Computed values

We ran WC on the (0 0 1) surface of orthorhombic BiF3 (d_slab = 7.6 Å) and found that its conduction band minimum below the vacuum level is 3.07 eV. When the (010) surface of monoclinic KO3Cl (P21/m) (11.2 Å film) is calculated with revTPSS, the ionisation energy is 6.72 eV.